Calculated properties

Calculations on α-AgAlO2 with PBEsol, with HSE06's band energies yield a weighted electron mobility μ(m*_DOS/m_e)^(3/2) of 70 cm²/Vs and a μ_e ∥ c in a uniaxial crystal of 240 cm²/Vs.

Calculations on hexagonal BaZnOTe (P63mc, hexagonal) with PBEsol, with HSE06's band energies yield a weighted electron mobility μ(m*_DOS/m_e)^(3/2) of 22 cm²/Vs, a p-type weighted mobility μ_p(m_d*/m_0)^(3/2) of 24 cm²/Vs, an in-plane hole mobility (ab plane of a tetragonal, trigonal or hexagonal crystal) of 69 cm²/Vs, a μ_e ∥ c in a uniaxial crystal of 99 cm²/Vs and a μ_amb of 75.8 cm²/Vs.

With PBEsol, with HSE06's band energies, we obtain for BaAg2O2 (I41/amd) a weighted electron mobility μ(m*_DOS/m_e)^(3/2) of 21 cm²/Vs, a p-type weighted mobility μ_p(m_d*/m_0)^(3/2) of 11 cm²/Vs, an in-plane hole mobility (ab plane of a tetragonal, trigonal or hexagonal crystal) of 6 cm²/Vs, a μ_e ∥ c in a uniaxial crystal of 27 cm²/Vs and a μ_amb of 9.2 cm²/Vs.

Calculations on tetragonal ZnBeO2 (I-42d, tetragonal) with PBEsol, with HSE06's band energies yield a weighted electron mobility μ(m*_DOS/m_e)^(3/2) of 46 cm²/Vs and a μ_e ∥ c in a uniaxial crystal of 160 cm²/Vs.

With PBEsol, with HSE06's band energies, we obtain for hexagonal LiBaP (P63/mmc, hexagonal) a weighted electron mobility μ(m*_DOS/m_e)^(3/2) of 69 cm²/Vs, a μ_e ∥ c in a uniaxial crystal of 45 cm²/Vs and a CB valley factor of 4.6.

With PBEsol, with HSE06's band energies, we obtain for tetragonal AgZn2GaSe4 (I-42m, tetragonal) a weighted electron mobility μ(m*_DOS/m_e)^(3/2) of 45 cm²/Vs, a p-type weighted mobility μ_p(m_d*/m_0)^(3/2) of 50 cm²/Vs, an in-plane hole mobility (ab plane of a tetragonal, trigonal or hexagonal crystal) of 59 cm²/Vs, a μ_e ∥ c in a uniaxial crystal of 1000 cm²/Vs and a μ_amb of 122 cm²/Vs.

Calculations on tetragonal Cs2BaBr4 (I-42d, tetragonal) with PBEsol, with HSE06's band energies yield a weighted electron mobility μ(m*_DOS/m_e)^(3/2) of 6 cm²/Vs, a p-type weighted mobility μ_p(m_d*/m_0)^(3/2) of 5 cm²/Vs, an in-plane hole mobility (ab plane of a tetragonal, trigonal or hexagonal crystal) of 0.0 cm²/Vs, a μ_e ∥ c in a uniaxial crystal of 29 cm²/Vs and a μ_amb of 1.4 cm²/Vs.

With PBEsol, with HSE06's band energies, we obtain for trigonal BaMg2P2 (P-3m1, trigonal) a weighted electron mobility μ(m*_DOS/m_e)^(3/2) of 110 cm²/Vs, a p-type weighted mobility μ_p(m_d*/m_0)^(3/2) of 43 cm²/Vs, an in-plane hole mobility (ab plane of a tetragonal, trigonal or hexagonal crystal) of 48 cm²/Vs, a μ_e ∥ c in a uniaxial crystal of 35 cm²/Vs and a μ_amb of 56 cm²/Vs.

With PBEsol, with HSE06's band energies, we obtain for tetragonal BaPr2PdO5 (P4/mbm, tetragonal) a weighted electron mobility μ(m*_DOS/m_e)^(3/2) of 36 cm²/Vs and a μ_e ∥ c in a uniaxial crystal of 1 cm²/Vs.

Calculations on tetragonal MgZrN2 (I41/amd, tetragonal) with PBEsol, with HSE06's band energies yield a weighted electron mobility μ(m*_DOS/m_e)^(3/2) of 120 cm²/Vs, a p-type weighted mobility μ_p(m_d*/m_0)^(3/2) of 150 cm²/Vs, an in-plane hole mobility (ab plane of a tetragonal, trigonal or hexagonal crystal) of 160 cm²/Vs, a μ_e ∥ c in a uniaxial crystal of 140 cm²/Vs and a μ_amb of 232 cm²/Vs.

Calculations on tetragonal Cs2HgGeTe4 (I-42m, tetragonal) with PBEsol, with HSE06's band energies yield a weighted electron mobility μ(m*_DOS/m_e)^(3/2) of 19 cm²/Vs and a μ_e ∥ c in a uniaxial crystal of 92 cm²/Vs.

Calculations on tetragonal Cd2SiS4 (I-42m, tetragonal) with PBEsol, with HSE06's band energies yield a weighted electron mobility μ(m*_DOS/m_e)^(3/2) of 21 cm²/Vs, a p-type weighted mobility μ_p(m_d*/m_0)^(3/2) of 39 cm²/Vs, an in-plane hole mobility (ab plane of a tetragonal, trigonal or hexagonal crystal) of 21 cm²/Vs, a μ_e ∥ c in a uniaxial crystal of 150 cm²/Vs and a μ_amb of 42 cm²/Vs.

Calculations on tetragonal BeZnSi2As4 (I-4, tetragonal) with PBEsol, with HSE06's band energies yield a weighted electron mobility μ(m*_DOS/m_e)^(3/2) of 430 cm²/Vs and a μ_e ∥ c in a uniaxial crystal of 420 cm²/Vs.

With PBEsol, with HSE06's band energies, we obtain for chalcopyrite BeSnAs2 a weighted electron mobility μ(m*_DOS/m_e)^(3/2) of 190 cm²/Vs and an electron mobility μ_e in the [001] direction of 82 cm²/Vs.

With PBEsol, with HSE06's band energies, we obtain for tetragonal Zn2GeSe4 (I-42m, tetragonal) a weighted electron mobility μ(m*_DOS/m_e)^(3/2) of 37 cm²/Vs, a p-type weighted mobility μ_p(m_d*/m_0)^(3/2) of 46 cm²/Vs, an in-plane hole mobility (ab plane of a tetragonal, trigonal or hexagonal crystal) of 34 cm²/Vs, a μ_e ∥ c in a uniaxial crystal of 320 cm²/Vs and a μ_amb of 67 cm²/Vs.

Calculations on hexagonal ordered Cs0.5Rb0.5O (P-62m, hexagonal) with PBEsol, with HSE06's band energies yield a weighted electron mobility μ(m*_DOS/m_e)^(3/2) of 9 cm²/Vs and a μ_e ∥ c in a uniaxial crystal of 11 cm²/Vs.